DFT results

Q: What does PBEsol+DMFT give for CaCoSb2 (P4/nmm, tetragonal) (pressure: 2 GPa)?
A: The largest local d moment surviving at long times in the paramagnet is 0.385 Bohr magnetons, the largest equal-time local magnetic moment of any d shell is 1.390 Bohr magnetons and the effective mass enhancement is 1.549.

Q: What does PBEsol+DMFT give for Co2AuSn4 (R-3m, rhombohedral)?
A: The largest local d moment surviving at long times in the paramagnet is 0.139 Bohr magnetons, the largest equal-time local magnetic moment of any d shell is 1.347 Bohr magnetons and the effective mass enhancement is 1.274.

Task: estimate the PBEsol+DMFT result for Ir2CoPdSi2 (P3m1, trigonal).
Answer: largest local d moment surviving at long times in the paramagnet 1.086 Bohr magnetons, largest equal-time local magnetic moment of any d shell 1.635 Bohr magnetons and effective mass enhancement 1.933

Q: What does PBEsol+DMFT give for Fe2Co3Mn4 (C2/m, monoclinic)?
A: The largest local d moment surviving at long times in the paramagnet is 0.845 Bohr magnetons, the largest equal-time local magnetic moment of any d shell is 2.219 Bohr magnetons and the effective mass enhancement is 1.860.

Q: What does PBEsol+DMFT give for Li2NbO3 (Immm)?
A: The largest local d moment surviving at long times in the paramagnet is 0.121 Bohr magnetons, the largest equal-time local magnetic moment of any d shell is 1.450 Bohr magnetons and the effective mass enhancement is 1.143.

Task: estimate the PBEsol+DMFT result for Mn2CoAl3 (P4/mmm, tetragonal) (under biaxial strain of +1.5% in the (001) plane).
Answer: largest local d moment surviving at long times in the paramagnet 2.175 Bohr magnetons and largest equal-time local magnetic moment of any d shell 2.705 Bohr magnetons

Q: What does PBEsol+DMFT give for ThCr2Si2-type BaPd2As2 (I4/mmm, tetragonal) (pressure: 3 GPa)?
A: The largest local d moment surviving at long times in the paramagnet is 0.009 Bohr magnetons, the largest equal-time local magnetic moment of any d shell is 0.704 Bohr magnetons and the effective mass enhancement is 1.021.

Q: What does PBEsol+DMFT give for Ta2MoSiC4 (P3m1, trigonal)?
A: The largest local d moment surviving at long times in the paramagnet is 0.215 Bohr magnetons, the largest equal-time local magnetic moment of any d shell is 1.760 Bohr magnetons and the effective mass enhancement is 1.092.